rev-vdW-DF2 predicts that atomic H adsorbed on Ru(0001) precovered with 1.3 dmpd per nm² (1.59 nm² cell, dmpd: 2,4-dimethylpentadienyl) has a net Bader charge on the adsorbate of -0.26 e, a work function change on adsorption of 0.00 eV and a highest harmonic wavenumber of the adsorbate of 1073 cm-1.

rev-vdW-DF2 predicts that Co(tmeda)Cl2 adsorbed on Co/Si-terminated CoSi(100) precovered with 16.6 Si per nm² (1.56 nm² cell, tmeda: tetramethylethylenediamine) (remark: the surface itself rearranges; the layer rearranges into a lower form than its reference; an adsorbed state may be short-lived) has a net Bader charge on the adsorbate of -0.59 e, a work function change on adsorption of -0.94 eV and a highest harmonic wavenumber of the adsorbate of 3072 cm-1.

rev-vdW-DF2 gives POF₃* on PF₃-precovered Ir(111), 2.9 PF₃ nm⁻² (1.03 nm² cell) a net Bader charge on the adsorbate of -0.61 e, a work function change on adsorption of 0.30 eV and a highest harmonic wavenumber of the adsorbate of 839 cm-1.

rev-vdW-DF2 gives SiH₂I₂ adsorbed on the Si-terminated (112) surface of tetragonal MoSi₂ precovered with Si at 16.9 nm⁻² (1.24 nm² cell) (remark: the surface itself rearranges; the layer rearranges into a lower form than its reference; the layer has a lower arrangement that the search missed) a net Bader charge on the adsorbate of -0.03 e, a work function change on adsorption of -0.19 eV and a highest harmonic wavenumber of the adsorbate of 2185 cm-1.

r2SCAN+rVV10 predicts that methanol adsorbed on clean MgO(100) (coverage 0.71 per nm², intact) has a net Bader charge on the adsorbate of -0.08 e and a vacuum level shift on adsorption of -0.08 eV.

rev-vdW-DF2 gives SiH₄* on Ni–Si-terminated NiSi(111) with 1.3 preadsorbed Cp groups per nm² (1.54 nm² cell) (remark: an adsorbed state may be short-lived) a net Bader charge on the adsorbate of -0.02 e, a work function change on adsorption of 0.02 eV and a highest harmonic wavenumber of the adsorbate of 2182 cm-1.

r2SCAN+rVV10 predicts that CO₂/OH:4H-SiC(0001), with each top-layer Si bonded to a single OH (coverage 1.02 per nm², intact) (remark: an idealized termination) has a net Bader charge on the adsorbate of -0.01 e and a vacuum level shift on adsorption of -0.02 eV.

r2SCAN+rVV10 gives Sn(NMe2)4 adsorbed on bare β-Ga2O3(010) (coverage 0.73 per nm², intact) (remark: partly dissociated, with a bond stretched by over 18%; the surface is metastable, as it has a lower form) a net Bader charge on the adsorbate of 0.34 e and a vacuum level shift on adsorption of -1.51 eV.

r2SCAN+rVV10 predicts that HfCp(NMe2)3 adsorbed on bare α-MoO3(010) (coverage 0.77 per nm², intact) (remark: the gap nearly closes, so it's sensitive to the cell and method) has a net Bader charge on the adsorbate of 0.97 e, a vacuum level shift on adsorption of -2.21 eV and a magnitude of the adsorbate's Hirshfeld spin moment of 0.99 μB.

rev-vdW-DF2 predicts that Rh(CH3)(PF3)2 adsorbed on Al/Rh-terminated RhAl(110) has a net Bader charge on the adsorbate of -0.77 e, a work function change on adsorption (one adsorbate per 1.77 nm²) of 0.19 eV and a highest harmonic wavenumber of the adsorbate of 3057 cm-1.

rev-vdW-DF2 predicts that Ti(CH₃NCH₂) on Al-terminated γ-TiAl(110) has a net Bader charge on the adsorbate of -0.59 e, a work function change on adsorption (one adsorbate per 1.37 nm²) of -0.48 eV and a highest harmonic wavenumber of the adsorbate of 2989 cm-1.

r2SCAN+rVV10 gives thiophene adsorbed on a free monolayer of MoS2 (coverage 0.72 per nm², intact) a net Bader charge on the adsorbate of 0.05 e and a vacuum level shift on adsorption of -0.14 eV.

r2SCAN+rVV10 gives HBr adsorbed on AlN(0001), with NH2 on three in four of the top Al atoms and NH3 on the rest (coverage 1.00 per nm², intact) (remark: the slab has an unscreened polarization field; at best metastable, as a reacted form is lower in r2SCAN+rVV10) a net Bader charge on the adsorbate of -0.02 e and a vacuum level shift on adsorption of -0.17 eV.

r2SCAN+rVV10 predicts that SiMe3Cl adsorbed on amorphous Si3N4 with 4.3 NH2 and 4.3 NH per nm² (coverage 0.86 per nm², intact) (remark: one small patch, and a learned potential made the glass; the surface is metastable, as it has a lower form) has a net Bader charge on the adsorbate of 0.00 e and a vacuum level shift on adsorption of -0.15 eV.

rev-vdW-DF2 predicts that Ir(cyclo[C(CHCH3)CHCHCHCH]) adsorbed on Si-terminated IrSi(011) (axes b < a < c) has a net Bader charge on the adsorbate of -0.74 e, a work function change on adsorption (one adsorbate per 1.57 nm²) of -0.78 eV and a highest harmonic wavenumber of the adsorbate of 3158 cm-1.

r2SCAN+rVV10 predicts that EtOH adsorbed on hydroxylated α-Al2O3(0001), with 15.3 bridging OH per nm² (coverage 0.73 per nm², intact) has a net Bader charge on the adsorbate of -0.02 e and a vacuum level shift on adsorption of 0.02 eV.